Simulation summary

With r2SCAN+D3(BJ), we obtain for InBAsSb in R3m a mean atomic volume of 23 A^3/atom.

With PBE+D3(BJ), we obtain for Sb2S2Te in I4/mmm, tetragonal (at 1.5 GPa) a mean atomic volume of 24 A^3/atom.